First-principles data

r2SCAN meta-GGA predicts that Ga$_3$BNSb$_3$ (space group Amm2, no. 38) has a Debye temperature from elastic wave velocities of 325.1 K.
r2SCAN meta-GGA gives AlIn$_7$N$_8$ (space group P3m1, no. 156) a theoretical smallest direct gap of 0.272 eV.
PET-OMAD-S (machine-learned potential) predicts that SrMg2CuGa (space group I4mm) has a minimum optical phonon frequency ω$_{min}$ at the Γ point (imaginary modes negative) of 98.28 1/cm.
r2SCAN+rVV10+SOC predicts that Ti$_3$WZr$_2$ (space group R$\bar{3}$m, no. 166) has a density of electronic states g(E) within roughly 0.2 eV on either side of the Fermi level of 1.605 states/eV per atom.
DFT (PBEsol) predicts that D022 NbAl3 (space group I4/mmm) has a mean atomic volume of 15.7 A^3/atom.
DFT (PBEsol) predicts that KNa2P (space group Fm-3m) has a harmonic mean of the directional hole effective masses of 0.306 m_0, a Hill-averaged shear modulus G$_H$ of 15.15 GPa, an E$_{Hill}$ of 37.87 GPa, an elastic stiffness constant C$_{11}$ of 42.03 GPa and an elastic stiffness constant C$_{12}$ of 16.87 GPa.
r2SCAN meta-GGA predicts that Ti$_4$CN$_3$ (space group R$\bar{3}$m, no. 166) has a density of electronic states g(E) within roughly 0.2 eV on either side of the Fermi level of 0.363 states/eV per atom.
SCAN gives Rh2CuAl (space group Fm-3m) a mean atomic volume of 12.7 A^3/atom.
WC predicts that CdHfSc$_4$ (space group P4/mmm, no. 123) has an E$_{form}$ of -0.07 eV/atom.
r2SCAN meta-GGA gives Al$_3$As$_2$Sb (space group I$\bar{4}$m2, no. 119) (external pressure of 2 GPa) a ΔV/V of -2.727 %.
PET-OMat-S (machine-learned potential) gives Ba2MnZn2P2O2 (space group I4/mmm) a minimum optical phonon frequency ω$_{min}$ at the Γ point (imaginary modes negative) of 58.97 1/cm.
r2SCAN meta-GGA gives CaZn3SeTe3 (space group R3m) (at 4 GPa) a one-third of the trace of the high-frequency dielectric tensor of 6.556, a directionally averaged long-wavelength refractive index of 2.560 and a n$_e$ − n$_o$ of -0.140.